optB88-vdW//rev-vdW-DF2 run on Ru(10-15) with an adlayer of N atoms, simulation cell of 1.35 nm² in the surface plane (remark: the surface itself rearranges) finished: average formation energy per adsorbate at a coverage of 14.8 nm⁻², relative to gas-phase N2 = -0.10 eV, average formation energy per adsorbate at a coverage of 18.5 nm⁻², relative to gas-phase N2 = 0.18 eV, average formation energy per adsorbate at a coverage of 19.2 nm⁻², relative to gas-phase N2 = 0.26 eV
r2SCAN+rVV10 with PBEsol's Born charges and ε∞ run on TiO2 in the rutile structure, (001) film clamped to the lattice of MoO2, space group I-4, the ideal rutile cell's axes a ≤ b, single domain at 0 K and fixed strain (remark: this method missed its lab check; undoped rutile TiO2 comes out much too soft) finished: average static dielectric constant = 61.6, through-thickness static relative permittivity = 88.9, total (electronic + ionic) dielectric constant along a = 47.9, static dielectric constant along b = 47.9, static dielectric constant along c = 88.9